Simulation summary

compound & system & functional & remark & result \\
\hline
the reaction MoOCl4* → MoCl4* + O* on Mo(110) precovered with 10.7 CO per nm² & 1.12 nm² cell & optB88-vdW//rev-vdW-DF2 & the same calculation in rev-vdW-DF2 missed its lab check on clean surfaces' barriers; the layer rearranges into a higher form than its reference, and a lower one may exist; any barrier to entering the layer is left out; only an estimate, as no saddle converged & energy of the transition state relative to the gas-phase reactant -0.24 eV \\
reaction (CH3)2NNH2* → N(CH3)2* + NH2* on Ru(0001) precovered with 1.9 (MeCp) per nm² & 1.59 nm² cell & rev-vdW-DF2 & this method missed its lab check on clean surfaces' barriers; any barrier to entering the layer is left out & energy of the transition state relative to the gas-phase reactant -0.96 eV \\
the reaction Si2H6* → 2 SiH3* on Ni/Si-terminated NiSi(010) (axes b < a < c) & - & rev-vdW-DF2 & this method missed its lab check & energy of the transition state relative to the gas-phase reactant -1.14 eV \\
elementary step *SiH₂I₂ → *SiH₂I + *I on Si-terminated C54-TiSi₂(111) in the presence of 10.3 preadsorbed CH₃ per nm² & 1.36 nm² cell & RPBE//rev-vdW-DF2 & the layer has a lower arrangement that the search missed; the surface itself rearranges; counts from the reactant's rearranged layer; may include a further rebuilding of the surface; the barrier may be too low, as DFT didn't follow the whole path & energy of the transition state relative to the gas-phase reactant 2.18 eV \\
the reaction SiH3Cl* → SiH2Cl* + H* on Si-terminated tetragonal MoSi2(112) precovered with 8.1 Cl per nm² & 1.24 nm² cell & RPBE//rev-vdW-DF2 & the layer has a lower arrangement that the search missed; the surface itself rearranges; the layer rearranges into a higher form than its reference, and a lower one may exist; may include a further rebuilding of the surface & energy of the transition state relative to the gas-phase reactant 2.62 eV; energy of the transition state less that on the clean surface, both relative to the gas 2.14 eV \\
HCOOH* dissociation to COOH* and H* on Ir(111) with 1.9 preadsorbed methylcyclopentadienyl groups per nm² & 1.61 nm² cell & RPBE//rev-vdW-DF2 & any barrier to entering the layer is left out & energy of the transition state relative to the gas-phase reactant 0.86 eV \\
the reaction H2O* → OH* + H* on Rh(211) precovered with 1.7 (MeCp) per nm² & 1.78 nm² cell & RPBE//rev-vdW-DF2 & the layer has a lower arrangement that the search missed; counts from the reactant's rearranged layer; any barrier to entering the layer is left out & energy of the transition state relative to the gas-phase reactant 0.75 eV \\
decomposition of surface-bound SiHCl₃ to surface-bound SiCl₃ and H on Si-terminated MnP-type RhSi(011) (b < a < c) bearing a Rh precoverage of 20.2 per nm² & 1.58 nm² cell & RPBE//rev-vdW-DF2 & the path may rise further; only an estimate, as no saddle converged; further bonds break past the saddle & energy of the transition state relative to the gas-phase reactant 0.52 eV \\
reaction Ru(EtCp)2* → Ru(EtCp)* + (EtCp)* on Al-terminated RuAl(100) precovered with 4.3 C2H5 per nm² & 1.61 nm² cell & RPBE//rev-vdW-DF2 & the saddle has no imaginary mode on a rigid slab; DFT didn't follow the whole path & energy of the transition state relative to the gas-phase reactant 4.51 eV \\
the reaction SiI3N(CH3)2* → N(CH3)2* + SiI3* on Sc/Si-terminated ScSi(010) (axes c < a < b) & - & rev-vdW-DF2 & this method missed its lab check; it probably has a faster way to split; only an estimate, as no saddle converged; a reactant or product has no intact minimum & energy of the transition state relative to the gas-phase reactant -1.27 eV \\
the reaction SiCl(CH3)3* → SiCl(CH3)2* + CH3* on Cu(111) & - & RPBE//rev-vdW-DF2 & a lower path, on which other bonds change too, may exist; only an estimate, as no saddle converged & energy of the transition state relative to the gas-phase reactant 2.41 eV \\
splitting of surface-bound SiH₃N(CH₃)₂ into surface-bound SiH₂N(CH₃)₂ and H on the Co/Si-terminated (100) face of CoSi already carrying 3.4 CH₂CHCH₂ adsorbates per square nanometer & 1.17 nm² cell & optB88-vdW//rev-vdW-DF2 & the same calculation in rev-vdW-DF2 missed its lab check on clean surfaces' barriers; the barrier may be too high, as the path starts above the reactants' lowest state; the layer rearranges into a higher form than its reference, and a lower one may exist & energy of the transition state relative to the gas-phase reactant -0.41 eV; energy of the transition state less that on the clean surface, both relative to the gas 1.47 eV \\
reaction SiH3N(CH3)2* → N(CH3)2* + SiH3* on Si-terminated IrSi(011) (axes b < a < c) precovered with 3.8 N(CH3)2 per nm² & 1.57 nm² cell & r2SCAN+rVV10//rev-vdW-DF2 & the same calculation in rev-vdW-DF2 missed its lab check on clean surfaces' barriers; the layer rearranges into a higher form than its reference, and a lower one may exist; any barrier to entering the layer is left out; only an estimate, as no saddle converged & energy of the transition state relative to the gas-phase reactant -0.69 eV \\
reaction Si₂H₆* → SiH₃SiH₂* + H* on Si-terminated NiSi₂(111) precovered with 7.8 CO per nm² & 1.15 nm² cell & r2SCAN+rVV10//rev-vdW-DF2 & the same calculation in rev-vdW-DF2 missed its lab check on clean surfaces' barriers; the layer has a lower arrangement that the search missed; the surface itself rearranges; counts from the reactant's rearranged layer; the top may be too high, as its layer is in a higher form than the reactant's; the layer is metastable; any barrier to entering the layer is left out; only an estimate, as no saddle converged & energy of the transition state relative to the gas-phase reactant 0.15 eV \\
the reaction Rh(CH2CHCH2)(CO)2* → Rh(CH2CHCH)(CO)2* + H* on Al/Rh-terminated RhAl(110) precovered with 15.8 Rh per nm² & 1.01 nm² cell & r2SCAN+rVV10//rev-vdW-DF2 & the same calculation in rev-vdW-DF2 missed its lab check on clean surfaces' barriers & energy of the transition state relative to the gas-phase reactant -4.04 eV; energy of the transition state less that on the clean surface, both relative to the gas -1.81 eV \\
SiH₂Cl₂(ads) → SiH₂Cl(ads) + Cl(ads) on Si-terminated TaSi₂(101̄2) at an Cl precoverage of 9.2 nm⁻² & 1.53 nm² cell & RPBE//rev-vdW-DF2 & the layer has a lower arrangement that the search missed; the surface itself rearranges; counts from the reactant's rearranged layer; the top may be too high, as its layer is in a higher form than the reactant's; may include a further rebuilding of the surface; the layer is metastable; only an estimate, as no saddle converged & energy of the transition state relative to the gas-phase reactant 4.21 eV \\
reaction Al(N(CH3)2)3* → Al(N(CH3)2)2* + N(CH3)2* on Al-terminated θ-CuAl2(001) precovered with 2.2 hfac per nm² & 1.83 nm² cell, hfac: hexafluoroacetylacetonate & optB88-vdW//rev-vdW-DF2 & the same calculation in rev-vdW-DF2 missed its lab check on clean surfaces' barriers; the layer has a lower arrangement that the search missed; the surface itself rearranges; the layer rearranges into a higher form than its reference, and a lower one may exist; the search may have missed a lower arrangement of the layer & energy of the transition state relative to the gas-phase reactant -0.04 eV \\
the reaction IrCl(CO)3* → Ir(CO)3* + Cl* on Al/Ir-terminated IrAl(110) precovered with 7.8 H per nm² & 1.02 nm² cell & RPBE//rev-vdW-DF2 & - & energy of the transition state relative to the gas-phase reactant -1.26 eV \\
SiH₃N(CH₃)₂(a) → N(CH₃)₂(a) + SiH₃(a) on Si-terminated NbSi₂(101̄2) with 7.8 adsorbed CH₃ per nm² & 1.53 nm² cell & optB88-vdW//rev-vdW-DF2 & the same calculation in rev-vdW-DF2 missed its lab check on clean surfaces' barriers; the saddle has no imaginary mode on a rigid slab; the surface itself rearranges; the layer rearranges into a higher form than its reference, and a lower one may exist; may include a further rebuilding of the surface & energy of the transition state relative to the gas-phase reactant 1.14 eV \\
SiHCl₃* → SiCl₃* + H* step on Si-terminated CoSi₂(111) at an acetylacetonate (acac) precoverage of 3.4 nm⁻² & 1.49 nm² cell, acac: acetylacetonate & rev-vdW-DF2 & this method missed its lab check on clean surfaces' barriers; the layer has a lower arrangement that the search missed; counts from the reactant's rearranged layer; the barrier may be too low, as DFT didn't follow the whole path; a lower path may have been missed & energy of the transition state relative to the gas-phase reactant 1.82 eV \\
reaction RuCl2(CO)3* → RuCl2(CO)2* + CO* on Ru/Si-terminated CsCl-type RuSi(110) precovered with 16.5 Ru per nm² & 0.97 nm² cell & RPBE//rev-vdW-DF2 & the surface itself rearranges; the program warned about an electronic state & energy of the transition state relative to the gas-phase reactant -3.35 eV; energy of the transition state less that on the clean surface, both relative to the gas -2.53 eV \\
the reaction SiHCl3* → SiCl3* + H* on Si-terminated tetragonal WSi2(112) precovered with 14.5 F per nm² & 1.24 nm² cell & r2SCAN+rVV10//rev-vdW-DF2 & the same calculation in rev-vdW-DF2 missed its lab check on clean surfaces' barriers; the layer has a lower arrangement that the search missed; the surface itself rearranges; counts from the reactant's rearranged layer; may include a further rebuilding of the surface; the barrier may be too low, as DFT didn't follow the whole path & energy of the transition state relative to the gas-phase reactant 1.25 eV \\
decomposition of adsorbed MoBr₄ to adsorbed MoBr₃ and adsorbed Br on silicon-terminated Mo₃Si(110) with 8.9 preadsorbed silicon atoms per square nanometer & 1.35 nm² cell & rev-vdW-DF2 & this method missed its lab check on clean surfaces' barriers; the saddle has no imaginary mode on a rigid slab & energy of the transition state relative to the gas-phase reactant -2.61 eV \\
reaction Al(Cp)* → Al* + (Cp)* on Al-terminated NiAl(100) & - & optB88-vdW//rev-vdW-DF2 & the same calculation in rev-vdW-DF2 missed its lab check; the barrier may be far too high, as the path may not begin at the reactant's lowest pose & energy of the transition state relative to the gas-phase reactant -2.01 eV \\
Cl loss from Al(CH₃)₂Cl* to give Al(CH₃)₂* and Cl* on the Al-terminated (110) facet of Al₃Ta already carrying 15.1 F adatoms per nm² & 1.4 nm² cell & r2SCAN+rVV10//rev-vdW-DF2 & the same calculation in rev-vdW-DF2 missed its lab check on clean surfaces' barriers; the layer has a lower arrangement that the search missed; the surface itself rearranges; counts from the reactant's rearranged layer; the search may have missed a lower arrangement of the layer; may include a further rebuilding of the surface; any barrier to entering the layer is left out & energy of the transition state relative to the gas-phase reactant -1.96 eV \\
Ti(CH₃)Cl₃(a) → TiCl₃(a) + CH₃(a) on Al-terminated Al₃Ti(110) with 7.1 adsorbed CH₃ per nm² & 1.4 nm² cell & r2SCAN+rVV10//rev-vdW-DF2 & the same calculation in rev-vdW-DF2 missed its lab check on clean surfaces' barriers; the layer has a lower arrangement that the search missed; the saddle has no imaginary mode on a rigid slab; the program warned about an electronic state; the search may have missed a lower arrangement of the layer; the layer is metastable; a lower path may have been missed & energy of the transition state relative to the gas-phase reactant 0.85 eV \\